First-principles data

gaseous SiF3Cl, name: chlorotrifluorosilane | ωB97X-D3(BJ) | energy of zero-point vibrations 0.308 eV | min. harmonic vib. freq. 218 cm⁻¹ | highest ν_harm 1009 cm⁻¹
W(110) (clean surface), reaction C2H5O* + H2O → EtOH + OH* at a full inhibitor layer of ethanol (bound by EtOH → C2H5O* + ½ H2; 6.7 per nm²), simulation cell cross-section 1.48 nm² | r2SCAN+rVV10 | dTS(H–O) of the bond formed in the reaction 1.28 Å | O–H separation at the saddle point for the bond that breaks 1.12 Å | shorter of the two scissile oxygen–tungsten bond distances at the transition state 2.10 Å | oxygen–tungsten distance in the transition state for the longer of the two such bonds broken in the reaction 3.29 Å | lower bound on ν_imag of the transition state 190 cm⁻¹ | ZPE(TS) − ZPE(separated reactants) 0.04 eV
tetragonal (P42/nmc) Hf0.5Zr0.5O2 with La on 12.5% of the cation sites and compensating vacancies on 3.12% of the O sites, clamped to the polar phase's (111) plane at 0% biaxial strain, in its own lowest orientation, one quasi-random Hf14Zr14La4O62 cell | HSE06 on r2SCAN+rVV10 geometries (remark: not checked against measurements; the tetragonal cell is distorted, and is tetragonal only on average) | calculated band gap (counting any defect levels) 5.6 eV
fluorinated wz-ZnO(10-10), 11.9 F nm⁻², ligand transfer F* + BCl3 → Cl* + BFCl2, which hands Cl to a top Zn atom (originally bonded to 4 F and 1 O), 1.34 nm^2 surface supercell | rev-vdW-DF2//r2SCAN+rVV10 (remark: r2SCAN+rVV10 missed its lab check on barriers; a higher saddle may lie on the way; no saddle was found; the surface is metastable, as it has a lower form) | overall energy barrier, desorption included (largest energy rise from any state to any later state) 0.28 eV
wurtzite GaN in P63mc, Mn on Ga's site, net spin 4 μB at charge 0 and 5 μB at charge -1 | HSE06 | ΔQ (0/-1) 1.22 amu^½ Å | largest shift in atomic position between the relaxed 0 and -1 charge states 0.17 Å
ferroelectric orthorhombic hafnium dioxide, C substitutional on O (C_O), Wyckoff 4a site, coordinated by 4 Hf and 3 O, mean neighbour distance 2.33 Å | HSE06 | emission linewidth at 300 K for hole capture by the -2 charge state 0.66 eV
H-terminated 4H-SiC(0001) (one H per surface Si), N atom (in C6H18HfN3; bonded to 2 C and Hf; one of 3 alike) of the adsorbed product of the step Si-H* + Hf(NMe2)4 → Si-Hf(NMe2)3* + HNMe2, surface concentration Γ = 1.02 nm⁻² | r2SCAN on r2SCAN+rVV10 geometries (remark: the product may have lower forms) | atoms-in-molecules (AIM) charge on N in the ground state -1.28 e | atoms-in-molecules (AIM) charge on N with the core vacancy present and its charge counted -1.19 e | ΔN_Bader of the adsorbate (core-hole state minus ground state, overestimates charge transfer) 0.20
the gas-phase reaction MoOF4 + Si(OH)(OSiH3)3 → MoO(OH)F3 + SiF(OSiH3)3, second reactant: a molecular model of a lone silanol; surface modeled: silica | ωB97M-V//ωB97X-D3(BJ) (remark: not checked against measurements) | reaction enthalpy ΔHr (298 K) -16.4 kJ/mol | reaction free energy ΔG at 100 °C and 1 bar -15.8 kJ/mol | reaction free energy ΔG at 200 °C and 1 bar -15.9 kJ/mol | reaction free energy ΔG at 300 °C and 1 bar -16.0 kJ/mol | reaction free energy ΔG at 400 °C and 1 bar -16.2 kJ/mol
In-Ga-Zn oxide (amorphous, 10:1:1 metal atomic ratio), O atom (bonded to 3 In and 1 Ga at 1.93 to 2.50 Å), non-defective cell, melt-quench realization 3 | r²SCAN (remark: such values missed their lab check; a learned potential made the glass) | C_Q(¹⁷O) 3.53 MHz | EFG asymmetry parameter η 0.44
otherwise Cl-covered Ge(001)-2×1, reaction B2H6(g) → BH3* + BH3(g) (dissociative adsorption) at the two atoms of one dimer (bare Ge and bare Ge), 2.56 nm² cell | r2SCAN+rVV10 (remark: this method missed its lab check on barriers; the products lie above the transition state; the saddle covers only part of the step) | energy barrier measured from the adsorbed state 0.78 eV | ΔETS with reactants at infinite separation as reference 0.23 eV | overall activation energy, largest rise from any state to a later one, with desorption included 1.21 eV
cobalt monosilicide in P2_13, randomly distributed N interstitials, 6.2 defects per 100 lattice sites, static lattice, directionally averaged | r2SCAN + Kubo-Greenwood on PBEsol geometries (remark: not checked against measurements; unreliable and perhaps mostly an artifact, as the method gives even the perfect crystal a sizable resistivity; the host has few or slow carriers, so it may be off severalfold; run without spin, though such a defect may be magnetic) | ρ0 422 μΩ cm | concentration-normalised residual resistivity of the defects 68 μΩ cm per % of sites
amorphous In-Ga-Zn oxide (In:Ga:Zn = 5:1:3), Zn atom (neighbours O at 2.06, 2.07, 2.10 and 2.22 Å; H at 1.72 Å; nearest metal Zn at 3.02 Å; 1.72 Å from the defect) at interstitial H (charge -1; as H on metal; nearest metals Zn at 1.7 Å, In at 2.0 Å, In at 3.0 Å, Zn at 3.1 Å and In at 3.5 Å) | r²SCAN (remark: not checked against measurements; a learned potential made the glass; usually not the lowest form at this charge; without the cell's charged background, about 0.2 eV higher per unit of positive charge; with the core hole its sign may differ) | initial-state Zn 1s core-level shift (CLS) from the mean Zn binding energy in the defect-free film -0.14 eV | initial-state zinc 1s core-electron binding energy minus that of the same atom without the defect -0.17 eV
gas-phase dissociation GaMe2(OSiMe3)⁻ → GaMe(OSiMe3) + CH3⁻ | ωB97M-V//ωB97X-D3(BJ) (remark: not checked against measurements) | dissociation energy at 0 K 3.29 eV
gas-phase dissociative ionization e⁻ + MoOCl(NEtMe) → MoOCl⁺ + NEtMe + 2 e⁻ | r2SCAN-D4//ωB97X-D3(BJ) (remark: not checked against measurements; a ground state's spin is unsure) | thermochemical reaction threshold ΔE(0 K) 11.65 eV
dissociative electron capture by gaseous N2F2 to give NF⁻ and NF, parent molecule: difluorodiazene | PBE0-D3(BJ)//ωB97X-D3(BJ) (remark: not checked against measurements) | thermochemical reaction threshold ΔE(0 K) 3.65 eV
freestanding ZrO2 membrane with (-111) faces and 5 cation layers, derived from the monoclinic P21/c polymorph, each face losing 2 O per 44 Å² and gaining 2 F for every O lost | PBEsol on r2SCAN+rVV10 geometries (remark: not checked against measurements) | surface energy γ (mean of both faces, relative to the crystal and free HF and H2O at 0 K) -0.3 J m⁻² | excess energy over the bulk monoclinic (P21/c) polymorph and free HF and H2O molecules at 0 K -70.4 meV per cation | reaction energy relative to the bare film per O replaced by 2 F, consuming HF and releasing H2O (negative if favorable) -1.850 eV | absolute vacuum-level difference between the two surfaces 0.72 eV
Ru(EtCp)2 adsorbed on Ru(0001) precovered with 1.3 (EtCp) per nm², 1.59 nm² cell | rev-vdW-DF2 | sum of net atomic Bader charges over the adsorbate -0.09 e | ΔΦ_ads -0.61 eV | largest harmonic frequency of the adsorbed species 3145 cm⁻¹
H-terminated Si(111), reaction BCl3(g) + H* → BCl2* + HCl(g) (exchange with a surface group; the two bonds swap partners) at a surface Si atom, slab area 1.15 nm² per cell | r2SCAN+rVV10 | Δμz per cell at the TS relative to the surface before reaction (z along the outward normal) -0.31 e Å | Hirshfeld charge at the TS geometry of the Si atom taking part in the reaction 0.05 e | Hirshfeld charge at the TS geometry of the H atom taking part in the reaction 0.01 e | Hirshfeld charge at the TS geometry of the B atom taking part in the reaction 0.07 e | Hirshfeld charge at the TS geometry of the Cl atom taking part in the reaction -0.08 e | outward dipole of the supercell after the reaction and removal of any gaseous by-product, minus that of the pre-reaction surface -0.07 e Å
amorphous SiO2, one NH3 molecule, at one cell's bottleneck, in a ring of 9 Si and 9 O atoms, centred 2.17 Å from the nearest atom of the undisturbed glass, closest contact H to O 2.05 Å, at the transition state | r2SCAN+rVV10 (remark: a learned potential made the glass) | harmonic vibrational frequency of the guest's 7th highest mode with the glass atoms frozen 580 cm⁻¹ | harmonic vibrational frequency of the guest's 8th highest mode with the glass atoms frozen 520 cm⁻¹ | harmonic vibrational frequency of the guest's 9th highest mode with the glass atoms frozen 320 cm⁻¹ | harmonic vibrational frequency of the guest's 10th highest mode with the glass atoms frozen 290 cm⁻¹ | harmonic vibrational frequency of the guest's 11th highest mode with the glass atoms frozen 260 cm⁻¹
beta-silicon nitride, Ge substitutional on N (Ge_N), charge -2, spin 1/2, on the N site with 3 Si at a mean 1.74 Å, about Cs symmetry, nucleus: N with 3 Si at 1.71 to 1.74 Å, 4.5 Å from the atom with the most spin, mean of 2 alike | r2SCAN on HSE06 geometries (remark: this charge is never the stable one; in a test radical the isotropic part was over 25% off the all-electron value) | ¹⁴N isotropic hyperfine coupling constant 6.07 MHz | nitrogen-14 anisotropic hyperfine parameter (A∥ − a)/2 0.31 MHz
interstitial H in amorphous In-Ga-Zn oxide (In:Ga:Zn = 3:1:2), 168-atom sample no. 5 | HSE06 (remark: a learned potential made the glass; the activation energy is too high, to judge by measurements; the highest saddle's energy is only estimated) | long-range diffusion barrier relative to the most stable site, q = +1 1.24 eV
bare Mo(110) slab, N atom (in C5H15N2Si; bonded to 2 C and Si) of reacted SiMe2(NMe2)2 (split into C5H15N2Si (on Mo) and CH3 (on Mo)), surface concentration Γ = 0.89 nm⁻² | PBEsol ΔSCF on r2SCAN+rVV10 geometries (remark: its lab check passed, but had no case like this; other products may be lower; the hole is probably overscreened in this small cell) | N 1s binding energy (referenced to the Fermi level, calibrated to one measured line) 398.60 eV
amorphous Al2O3 with 7.2 OH per nm², MoO2Cl2 adsorbed on a full inhibitor layer of butylamine (bound by BuNH2 + OH* → C4H10N* + H2O; 3.6 per nm²), less one molecule per cell,, 1.11 nm² cell | ωB97M-V//r2SCAN+rVV10 (remark: not checked against measurements; one patch of a glass that a learned potential made; the slab has a lower form) | non-dissociative adsorption energy (negative if bound) -1.31 eV
ZnO (space group P63mc) doped with 1.2×10²¹ cm⁻³ Ge (2.78% of the Zn sublattice), neutral dopants in a periodic supercell, undoped r2SCAN lattice parameters, without SOC | TASK on r2SCAN geometries (remark: not checked against measurements) | Fermi energy measured from the bottom of the conduction band in the dopant-free host with as many added electrons and a uniform neutralizing background 1.641 eV